Computed values

Formula & Space group & Theory & Result \\
\hline
CoNi5Pd2 & Immm, no. 71 & r²SCAN & site moments (Co) 2.07 μB; site moments (Pd) 0.19 μB \\
ZnNi4O6 & Cmcm & r²SCAN+U & site moments (Zn) -0.04 μB \\
Li3Y2NpTe6 & C2/m & r²SCAN+rVV10 & site moments (Np) 3.83 μB \\
FeNi2RhN & P4/mmm & r²SCAN & site moments (Fe) 2.86 μB; site moments (Ni) 0.57 μB; site moments (Rh) 1.00 μB \\